Simulation summary

gas-phase ligand-exchange reaction Ga(C2H5)2(CH3) + Al(CH3)3 → Ga(C2H5)(CH3)2 + Al(C2H5)(CH3)2; CCSD(T)//ωB97X-D3(BJ) (remark: not checked against measurements); enthalpy of reaction at 298 K: 4.4 kJ mol⁻¹
the gas-phase ligand exchange MoI4 + SiH(CH3)3 → MoHI3 + SiI(CH3)3; CCSD(T)//ωB97X-D3(BJ) (remark: not checked against measurements); enthalpy of reaction at 298 K: 33.0 kJ mol⁻¹
bimolecular gas-phase addition step SiH2Cl2 + RuOF4 → Ru(SiH2ClO)ClF4; PBE0-D3(BJ)//ωB97X-D3(BJ) (remark: not checked against measurements; spin-contaminated; a species has a lower, rearranged form); enthalpy of reaction at 298 K: 5.5 kJ mol⁻¹
the gas-phase oxidative addition Ir(Me-amd)(CO) + SiH2Cl2 → IrH(Me-amd)(SiHCl2)(CO), Me-amd: N,N'-dimethylacetamidinate; PW6B95-D3(BJ)//ωB97X-D3(BJ) (remark: the same calculation in ωB97M-V missed its lab check on transition metals' reaction enthalpies); enthalpy of reaction at 298 K: -258.4 kJ mol⁻¹
gas-phase abstraction Ru(acac)2(CO)2 + OH → Ru(CH3C(O)CHC(CH2)O)(acac)(CO)2 + H2O, acac: acetylacetonate; PW6B95-D3(BJ)//ωB97X-D3(BJ) (remark: the same calculation in ωB97M-V missed its lab check on transition metals' reaction enthalpies); enthalpy of reaction at 298 K: -98.3 kJ mol⁻¹
the gas-phase oxidative addition IrH(CO)3 + Si2H6 → IrH(SiH3)2(CO)3; PBE0-D3(BJ)//ωB97X-D3(BJ) (remark: the same calculation in ωB97M-V missed its lab check on transition metals' reaction enthalpies); enthalpy of reaction at 298 K: -150.7 kJ mol⁻¹
gas-phase proton-transfer reaction SiH(CH3)3 + PH3 → CH3Si(CH3)2PH2 + H2; CCSD(T)//ωB97X-D3(BJ); enthalpy of reaction at 298 K: -9.7 kJ mol⁻¹
oxidative addition NiCl2(g) + CH4(g) → NiH(CH3)Cl2(g); r²SCAN-D4//ωB97X-D3(BJ) (ωB97X-V for some structures) (remark: the same calculation in ωB97M-V missed its lab check on transition metals' reaction enthalpies; a species has a lower, rearranged form); enthalpy of reaction at 298 K: 111.8 kJ mol⁻¹
gas-phase proton-transfer reaction Al(CH3)I2 + HI → AlI3 + CH4; r²SCAN-D4//ωB97X-D3(BJ); enthalpy of reaction at 298 K: -133.4 kJ mol⁻¹
the gas-phase abstraction Sc(N(CH3)2)3 + H → Sc(CH3NCH2)(N(CH3)2)2 + H2; ωB97M-V//ωB97X-D3(BJ) (remark: this method missed its lab check on transition metals' reaction enthalpies); enthalpy of reaction at 298 K: -91.7 kJ mol⁻¹; Gibbs free energy of the products relative to the reactants at 100 °C and 1 bar: -102.9 kJ mol⁻¹; Gibbs free energy of the products relative to the reactants at 200 °C and 1 bar: -106.1 kJ mol⁻¹; Gibbs free energy of the products relative to the reactants at 300 °C and 1 bar: -109.4 kJ mol⁻¹; Gibbs free energy of the products relative to the reactants at 400 °C and 1 bar: -112.7 kJ mol⁻¹
the gas-phase reaction CH2CNCCH → CH2CN + CHC; r²SCAN+rVV10//PBE0-D3(BJ) (remark: not checked against measurements); reaction enthalpy at 298 K: 355.3 kJ mol⁻¹
vapor-phase conversion of MoO2Br2 and GeH3 into MoO2Br and GeH3Br by an abstraction mechanism; CCSD(T)//ωB97X-D3(BJ) (remark: the same calculation in ωB97M-V missed its lab check on transition metals' reaction enthalpies); enthalpy of reaction at 298 K: 0.7 kJ mol⁻¹
gas-phase protonolysis Al(N(CH3)2)3 + N2H4 → Al(N(CH3)2)2(NH2NH) + HN(CH3)2; r²SCAN-D4//ωB97X-D3(BJ); enthalpy of reaction at 298 K: -0.7 kJ mol⁻¹
gas-phase ligand-exchange reaction RuH(O)F3 + SiH4 → RuH2(O)F2 + SiH3F; r²SCAN-D4//ωB97X-D3(BJ) (remark: not checked against measurements; a species has a lower, rearranged form); enthalpy of reaction at 298 K: -137.2 kJ mol⁻¹
the gas-phase protolysis SiH2Cl2 + HBr → SiHBrCl2 + H2; ωB97M-V//ωB97X-D3(BJ); enthalpy of reaction at 298 K: -75.3 kJ mol⁻¹; Gibbs free energy of the products relative to the reactants at 100 °C and 1 bar: -67.8 kJ mol⁻¹; Gibbs free energy of the products relative to the reactants at 200 °C and 1 bar: -66.1 kJ mol⁻¹; Gibbs free energy of the products relative to the reactants at 300 °C and 1 bar: -64.7 kJ mol⁻¹; Gibbs free energy of the products relative to the reactants at 400 °C and 1 bar: -63.4 kJ mol⁻¹
vapor-phase conversion of GaF3 and SiCl3 into GaF2 and SiCl3F by an abstraction mechanism; r²SCAN-D4//ωB97X-D3(BJ); enthalpy of reaction at 298 K: -127.1 kJ mol⁻¹
the gas-phase protolysis SnH2(CH3)2 + H2 → SnH3(CH3) + CH4; CCSD(T)//ωB97X-D3(BJ); enthalpy of reaction at 298 K: -29.2 kJ mol⁻¹
the gas-phase protolysis AlH(CH3)F + HF → AlHF2 + CH4; PBE0-D3(BJ)//ωB97X-D3(BJ); enthalpy of reaction at 298 K: -174.6 kJ mol⁻¹
gas-phase proton-transfer reaction Ti(CH3O)2I2 + CH3OH → Ti(CH3O)3I + HI; CCSD(T)//ωB97X-D3(BJ) (remark: the same calculation in ωB97M-V missed its lab check on transition metals' reaction enthalpies); enthalpy of reaction at 298 K: 7.6 kJ mol⁻¹
gas-phase proton-transfer reaction SiBr3F + HF → SiBr2F2 + HBr; r²SCAN-D4//ωB97X-D3(BJ); enthalpy of reaction at 298 K: -63.5 kJ mol⁻¹
the gas-phase ligand exchange NbF5 + Ga(CH3)3 → Nb(CH3)F4 + Ga(CH3)2F; PW6B95-D3(BJ)//ωB97X-D3(BJ) (remark: not checked against measurements); enthalpy of reaction at 298 K: 23.1 kJ mol⁻¹
gas-phase ligand-exchange reaction WH2(O)F2 + BH3 → WH3(O)F + BH2F; r²SCAN-D4//ωB97X-D3(BJ) (remark: not checked against measurements); enthalpy of reaction at 298 K: -47.8 kJ mol⁻¹
gas-phase ligand exchange Ir(cod)Cp + Al(CH3)3 → Ir(CH3)(cod) + Al(CH3)2Cp, cod: 1,5-cyclooctadiene; r²SCAN-D4//ωB97X-D3(BJ) (remark: not checked against measurements); enthalpy of reaction at 298 K: 157.4 kJ mol⁻¹
insertion channel of the gas-phase SiF2 + HfI4 reaction leading to Hf(SiF2I)I3; CCSD(T)//ωB97X-D3(BJ) (remark: the same calculation in ωB97M-V missed its lab check on transition metals' reaction enthalpies; the bond is only partly broken in the product); enthalpy of reaction at 298 K: -38.1 kJ mol⁻¹
gas-phase oxidative insertion of Ir(Me-amd)(CO) into H2O to form IrH(Me-amd)(OH)(CO), Me-amd: N,N'-dimethylacetamidinate; r²SCAN-D4//ωB97X-D3(BJ) (remark: the same calculation in ωB97M-V missed its lab check on transition metals' reaction enthalpies); enthalpy of reaction at 298 K: -140.2 kJ mol⁻¹
gas-phase ligand-exchange reaction RhCl(CO)2 + BBr3 → RhBr(CO)2 + BBr2Cl; CCSD(T)//ωB97X-D3(BJ) (remark: not checked against measurements); enthalpy of reaction at 298 K: -28.7 kJ mol⁻¹
insertion channel of the gas-phase SiF2 + SiCl(CH3)3 reaction leading to CH3SiCl(CH3)SiF2CH3; CCSD(T)//ωB97X-D3(BJ); enthalpy of reaction at 298 K: -124.7 kJ mol⁻¹
gas-phase proton-transfer reaction RhF6 + PH3 → Rh(PH2)F5 + HF; r²SCAN-D4//ωB97X-D3(BJ) (remark: the same calculation in ωB97M-V missed its lab check on transition metals' reaction enthalpies; a species has a lower, rearranged form; a species is a high-lying quartet, not what would really form); enthalpy of reaction at 298 K: -108.5 kJ mol⁻¹
the gas-phase abstraction AlH(CH3)2 + CF3 → Al(CH3)2 + CHF3; ωB97M-V//ωB97X-D3(BJ); enthalpy of reaction at 298 K: -81.7 kJ mol⁻¹; Gibbs free energy of the products relative to the reactants at 100 °C and 1 bar: -77.6 kJ mol⁻¹; Gibbs free energy of the products relative to the reactants at 200 °C and 1 bar: -76.4 kJ mol⁻¹; Gibbs free energy of the products relative to the reactants at 300 °C and 1 bar: -75.0 kJ mol⁻¹; Gibbs free energy of the products relative to the reactants at 400 °C and 1 bar: -73.6 kJ mol⁻¹
the gas-phase protolysis RhCl3 + HBr → RhBrCl2 + HCl; PBE0-D3(BJ)//ωB97X-D3(BJ) (remark: the same calculation in ωB97M-V missed its lab check on transition metals' reaction enthalpies; a ground state's spin is unsure); enthalpy of reaction at 298 K: -25.9 kJ mol⁻¹
gas-phase protolysis Ru(MeCp)2 + HI → Ru(MeCp)I + MeCpH, MeCpH: 1-methylcyclopentadiene; r²SCAN-D4//ωB97X-D3(BJ) (remark: the same calculation in ωB97M-V missed its lab check on transition metals' reaction enthalpies); enthalpy of reaction at 298 K: 162.5 kJ mol⁻¹
the gas-phase reaction Hf(N(CH3)2)4 + Si(NH2)4 → Hf(N(CH3)2)3(NH2) + Si(NH2)3(N(CH3)2), second reactant: a molecular model of an amino group; surface modeled: silicon nitride; PW6B95-D3(BJ)//ωB97X-D3(BJ) (remark: not checked against measurements); enthalpy of reaction at 298 K: 7.8 kJ mol⁻¹